Computed values

a substitutional nitrogen impurity (N_O) in amorphous InGaZnO4 (EF at the CBM, chemical potentials referenced to ½N2 and ½O2) was studied in hybrid DFT (HSE06) (remark: a learned potential made the glass; not checked against measurements, and a related check on crystals missed), where its standard deviation over sites of the formation energy (charge +1) equals 0.42 eV and its standard deviation over sites of the formation energy (charge -1) equals 0.21 eV.